r²SCAN+rVV10//rev-vdW-DF2 gives AlHCl2* → AlCl2* + H* on Al/Cu-terminated η2-CuAl(001) (axes b < c < a) (remark: this method puts whole depositions too far uphill) a reaction energy (each species adsorbed separately) of 0.31 eV. HSE06-D3(BJ)//r²SCAN+rVV10 predicts that the etch step (*O)2Si(OH)2 + HF(g) + NH3(g) → (*O)2SiF(OH) + H2O(g) + NH3(g) (HF replacing OH, with NH3 as the proton's relay) on OH-covered SiO2 (0001) surface (α-quartz model) with 9.7 silanediol-type hydroxyls per nm², counted as OH (periodic surface cell, 1.44 nm² in area) (remark: not checked against measurements) has a reaction energy (from the separated reactants to the separated products) of -0.07 eV, a reaction energy (from the separated reactants to the adsorbed products, before desorption) of -0.74 eV and a desorption energy of both gaseous products of 0.67 eV. rev-vdW-DF2 gives the reaction Si3H8* → SiH3SiHSiH3* + H* on Co/Si-terminated CoSi(100) precovered with 3.2 Me-amd per nm² (1.56 nm² cell, Me-amd: N,N'-dimethylacetamidinate) (remark: not checked against measurements; it may split as it lands; the layer rearranges into a lower form than its reference; the layer has a lower arrangement that the search missed) a reaction energy (each species adsorbed separately) of 0.56 eV. HSE06-D3(BJ)//r²SCAN+rVV10 predicts that the reaction AsH3(g) + CH3* → AsH2* + CH4(g) (exchange with a surface group; the molecule's H atom bonds to the surface group's C atom, and the rest of the molecule stays on the surface) at a surface Ga atom at the trench's edge on otherwise clean GaAs(001)-β2(2×4) surface (H on an adjacent As, 2.55 nm² surface cell) (remark: not checked against measurements) has a reaction energy (from the separated reactants to the separated products) of -0.51 eV, a reaction energy (from the separated reactants to the separated products, at the best site found) of -1.07 eV and a reaction energy (from the separated reactants to the adsorbed products, before desorption) of -0.79 eV.